## Pt3Se4 [R-3m]
r2SCAN+D4 results
bulk modulus: 64 GPa